Calculated properties

formula; space group; system; theory; remark; result
C2 Ge5 P1 Si6 Sn2; P1; dopants close together; AM05; -; mean density of states in a window of roughly ±0.4 eV centred on EF 0.160 states/eV per atom
Mo1 Pd2; I4/mmm; neutral interstitial O atom (O(i)), simulation box of 27 atoms; HSEsol; -; mean density of states in a window of roughly ±0.4 eV centred on EF 0.585 states/eV per atom
Ag2 Au1 S2; I4/mmm; -; r2SCAN-L; -; mean density of states in a window of roughly ±0.4 eV centred on EF 0.231 states/eV per atom
Ga; Cmcm; (110) face, t_film = 10.5 Å; SOGGA; -; mean density of states in a window of roughly ±0.4 eV centred on EF 0.406 states/eV per atom
Pt2 Rh3 Ru2; C2/m; -; r2SCAN+SOC; -; mean density of states in a window of roughly ±0.4 eV centred on EF 1.182 states/eV per atom
Au1 Ga1 Sc1; P-6m2; neutral Sc vacancy (V(Sc)) (site 1 of 2), simulation box of 36 atoms; rev-vdW-DF2; doubtful; mean density of states in a window of roughly ±0.4 eV centred on EF 0.505 states/eV per atom
CrB-type ScSi; -; substitutional Ta on the Sc site (Ta(Sc)), 1 in every 14 substituted; MS-PBEl; -; mean density of states in a window of roughly ±0.4 eV centred on EF 0.479 states/eV per atom
Au2 Ge2 La1; P4/nmm; -; HSE06 hybrid DFT; -; mean density of states in a window of roughly ±0.4 eV centred on EF 0.282 states/eV per atom
Ba1 Cu1 Pt1; P-6m2; substitutional Sr on the Ba site (Sr(Ba)), 1 in every 8 substituted; SOGGA; -; mean density of states in a window of roughly ±0.4 eV centred on EF 0.432 states/eV per atom
As2 Se1 Si1 Y4; I-4m2; substitutional Sb on the As site (Sb(As)) (site 2 of 2), 1 in every 8 substituted; DFT (PBEsol); -; mean density of states in a window of roughly ±0.4 eV centred on EF 0.199 states/eV per atom
Te4 Ti5; I4/m; -; DFT-LDA; -; mean density of states in a window of roughly ±0.4 eV centred on EF 0.920 states/eV per atom
Cu1 Te1 Y2; P21/m; substitutional Cd on the Cu site (Cd(Cu)), 1 in every 8 substituted; HSE06 hybrid DFT; -; mean density of states in a window of roughly ±0.4 eV centred on EF 0.530 states/eV per atom
Cr1 Ga1 V6; Pm-3; substitutional Si on the Ga site (Si(Ga)), 1 in every 4 substituted; TM; -; mean density of states in a window of roughly ±0.4 eV centred on EF 1.052 states/eV per atom
Ca2 Cu1 Ge3 Pd2; Pm; -; vdW-DF2; -; mean density of states in a window of roughly ±0.4 eV centred on EF 0.557 states/eV per atom
Co1 Ga4 La2 Ru3; C222; substitutional Ir on the Ru site (Ir(Ru)) (site 2 of 3), 1 in every 9 substituted; DFT (PBEsol); doubtful: the average over energy may be far from the value at the Fermi level itself, and can even change the other way; mean density of states in a window of roughly ±0.4 eV centred on EF 0.655 states/eV per atom
P1 S1 U1; P4/nmm; substitutional As on the S site (As(S)), 1 in every 8 substituted; DFT-LDA; -; "mean density of states in a window of roughly ±0.4 eV centred on EF 1.714 states/eV per atom; near-EF spin polarization 48.19 %; total spin magnetic moment of the cell 13.33 μ_B; highest spin moment of any atom 1.510 μ_B"